crystal, case, theory, result
the gas-phase addition WOCl4 + HF → W(OH)Cl4F, -, ωB97X-D3(BJ), product H-F distance for the bond that was broken 4.42 Å; Mayer bond order of the broken H-F bond in the product 0.00; d(W–F) of the new bond in the product 1.85 Å; Mayer bond order (MBO) of the newly formed W–F bond in the product 1.07; d(H–O) of the new bond in the product 0.96 Å; Mayer bond order (MBO) of the newly formed H–O bond in the product 0.91
Hf(NH2)F3···NH3 precursor complex on the gas-phase protolysis pathway to Hf(NH2)2F2 + HF, singlet, ωB97X-D3(BJ), H–F distance (bond formed in the reaction) 2.86 Å; Mayer bond order of the H–F bond formed in the reaction 0.00